Computed values

According to r2SCAN, 3C-SiC (F-43m) with V on 3.12% of the C sites (1.5×10²¹ cm⁻³) (periodic array of neutral dopants, at the undoped r2SCAN lattice, site symmetry 3m) (remark: not checked against measurements) has an avg. NN bond length at the V atom of 2.296 angstrom, a minimum nearest-neighbor bond length d_min of V of 2.169 angstrom, a d_max(V–NN) of 2.964 angstrom, a V off-center displacement of 1.33 angstrom, a net magnetic moment per dopant of 2.96 μB and an avg. NN bond length of the replaced host atom (undoped) of 1.887 angstrom.